Computed values

Task: estimate the PBEsol result for TiSiC2 (P3m1).
Answer: elastic constant C13 136.6 GPa, elastic constant C33 187.5 GPa, elastic constant C44 71.86 GPa, polycrystalline Poisson's ratio ν (Hill average) 0.311, vL (polycrystal) 8.848 km s⁻¹ and polycrystalline transverse sound velocity 4.634 km s⁻¹

Task: estimate the PBEsol result for Li3Hg2In3Te8 (P-4).
Answer: elastic constant C13 25.12 GPa, elastic constant C33 40.55 GPa, elastic constant C44 15.72 GPa, polycrystalline Poisson's ratio ν (Hill average) 0.331, vL (polycrystal) 2.793 km s⁻¹ and polycrystalline transverse sound velocity 1.405 km s⁻¹